{"formula": "V_O with added N near the a-Al2O3/a-In3GaZn2O8 interface", "case": "0.4 Å into the amorphous Al2O3 from interface 2", "xc": "DFT (r2SCAN)", "remark": "one site in one model; a nearby site is lower; a lower state of another sort isn't counted; includes a wider rearrangement of the stack; a lower structure may be missing; an unsure charge correction; not checked against measurements", "E_bind of N (isolated-atom reference, positive = stable against loss of the atom), EF at the amorphous In3GaZn2O8 VBM [eV]": 4.31}
{"formula": "additional O atom in a-Ru80P20", "case": "in one cell, at the highest saddle of the easiest endless path, with nearby atoms Ru 1.99, Ru 2.02, Ru 2.03, Ru 2.20, Ru 2.32 Å away, without zero-point energy", "xc": "RPBE on rescaled r2SCAN geometries", "remark": "not checked against measurements; for H in metallic glasses such barriers are mostly above the measured ones; a learned potential made the glass", "per-atom activation energy of the permeation coefficient with spin-triplet O2 gas as the reference [eV]": 1.09, "diffusion activation energy [eV]": 1.16}
{"formula": "5-layer MoSe2 in AbA BcB CaC BcB AbA stacking", "case": "sites lettered from the bottom, anions in capitals", "xc": "HSE06 on r2SCAN+rVV10 geometries", "remark": "not checked against measurements", "CBM at 0.56 of Γ→K vs. vacuum (top surface) [eV]": -3.854, "layer 1 character of the conduction-band minimum (bottom layer = 1) [%]": 13, "layer 2 character of the conduction-band minimum (bottom layer = 1) [%]": 25, "layer 3 character of the conduction-band minimum (bottom layer = 1) [%]": 25, "layer 4 character of the conduction-band minimum (bottom layer = 1) [%]": 25, "layer 5 character of the conduction-band minimum (bottom layer = 1) [%]": 13}
{"formula": "the reactant complex of the gas-phase protolysis Ti(CH3)Cl3 + H2O2 → Ti(CH3)(OOH)Cl2 + HCl", "case": "singlet", "xc": "PW6B95-D3(BJ)//ωB97X-D3(BJ)", "remark": "not checked against measurements", "enthalpy at 298 K with respect to the infinitely separated reactants [kJ mol⁻¹]": -36.8}
{"formula": "Al diffusion along the Σ9 (221)[1-10] symmetric tilt grain boundary in fcc Rh", "xc": "DFT (PBEsol)", "remark": "the same calculation in r2SCAN missed its lab check", "energy barrier for migration along [1-10] of the pair formed by Al on a Rh site and a Rh vacancy [eV]": 0.94, "energy barrier for migration along [11-4] of the pair formed by Al on a Rh site and a Rh vacancy [eV]": 1.03, "aluminum interstitial or interstitialcy migration barrier in the [1-10] direction [eV]": 0.77, "aluminum interstitial or interstitialcy migration barrier in the [11-4] direction [eV]": 2.23}
{"formula": "IGZO", "sg": "P2/m, No. 10", "case": "O-W pair (O_i–W_In), with its cations ordered, on the In site with 6 O neighbours at a mean 2.19 Å, net spin 0 μB at charge +3 and 1 μB at charge +2, in a metastable form at charge +2", "xc": "hybrid DFT (HSE06)", "remark": "one charge is never the lowest (negative U); such energies were too low in their lab check", "vertical defect-to-conduction-band transition energy, initial charge +2 [eV]": 1.79, "vertical emission energy for radiative hole capture at charge state +2 [eV]": 1.23}
{"formula": "antimony telluride", "sg": "R-3m, No. 166", "case": "tetradymite structure, in shear on (0001) along [2-1-10], other stresses relaxed", "xc": "r2SCAN+rVV10", "true shear stress at a shear strain of 5.7% [GPa]": 0.56, "true shear stress at a shear strain of 6.1% [GPa]": 0.54, "true shear stress at a shear strain of 7% [GPa]": 0.47}
{"formula": "fluorine incorporated in place of oxygen in an amorphous Ga-Zn-O network (Ga-to-Zn ratio of 5 to 1)", "case": "mean over sites", "xc": "hybrid DFT (HSE06)", "remark": "a learned potential made the glass; not checked against measurements", "Ec − ε(+/−) [eV]": -0.06}
{"formula": "MgF2(110) slab", "case": "reaction Mg(OCH3)* + F* + CH3OH(g) → Mg(OCH3)2* + HF(g) at a top Mg atom (originally bonded to 5 F), 1.58 nm² cell", "xc": "ωB97M-V//r2SCAN+rVV10", "remark": "not checked against measurements; a state may be metastable", "ΔE_uptake of the ligand [eV]": 0.66}
{"formula": "wurtzite AlN", "sg": "P63mc", "case": "C on N's site next to Li on Al's site, charge 0, spin 1/2, about Cs symmetry, nucleus: N with 4 Al at 1.86 to 1.88 Å, 2.79 Å from the atom with the most spin, mean of 2 alike", "xc": "hybrid DFT (HSE06)", "remark": "this charge is never the stable one", "spin-up minus spin-down p occupation in the atom's PAW sphere [electrons]": 0.018}
{"formula": "shorted metal-ferroelectric-metal structure of Pca2_1 HfO2(001) with W(110) as top and bottom electrodes", "case": "8 cation planes thick, bcc W strained to fit the film, abrupt single-domain model, polarization counted from cubic fluorite, with 1/2 N added for each outermost cation at its top interface, polarized away from the top interface", "xc": "r2SCAN+rVV10", "remark": "not checked against measurements", "electric field in the film perpendicular to the interfaces (positive in the polarisation direction) [MV/cm]": 2.3}
{"formula": "ordered Hf0.5Zr0.5O2", "sg": "Pc, No. 7", "case": "vacancy-Ga pair (V_O–Ga_Hf), on the O site with 2 Hf + 1 Zr neighbours at a mean 2.11 Å, net spin 0 μB at charge -1 and 1 μB at charge -2", "xc": "DFT (r2SCAN)", "remark": "this method missed its lab check", "ε(−/2−) − Ev [eV]": 4.27, "Ec − ε(−/2−) [eV]": 0.20}
{"formula": "A-type lanthanum oxide", "case": "H-Si pair (H_i–Si_La), charge -2, C1 symmetry, local vibrational mode: the 5th highest of 5, mainly a stretch of O-Si", "xc": "DFT (r2SCAN)", "remark": "its lab check passed, but had no case like this; the structure may be metastable in r2SCAN", "vibrational frequency in the harmonic approximation [1/cm]": 673, "harmonic LVM frequency ω with ³⁰Si instead of ²⁸Si as the defect Si atom [1/cm]": 665, "harmonic LVM frequency with one ¹⁶O located 1.72 Å from the defect Si replaced by ¹⁸O [1/cm]": 653}
{"formula": "gas-phase ion-pair formation e⁻ + AsMe2(OSiMe3) → AsMe2⁺ + OSiMe3⁻ + e⁻", "xc": "CCSD(T)//ωB97X-D3(BJ)", "remark": "not checked against measurements", "thermodynamic threshold (T = 0 K) [eV]": 8.68}
{"formula": "c-boron nitride", "case": "vacancy-C pair (V_N–C_N), charge -1, spin 1/2, about Cs symmetry, nucleus: N with 4 B at 1.53 to 1.58 Å, 4.01 Å from the atom with the most spin, mean of 2 alike", "xc": "hybrid DFT (HSE06)", "spin-up minus spin-down p occupation in the atom's PAW sphere [electrons]": 0.009}
{"formula": "reaction Ir(C2H4)2(acac)* → Ir(CH3C(O)CC(CH3)O)(C2H4)2* + H* on Ir(211) precovered with 2.2 Si per nm²", "case": "1.82 nm² cell, acac: acetylacetonate", "xc": "RPBE//rev-vdW-DF2", "ETS − E(gas-phase reactant) [eV]": 0.16}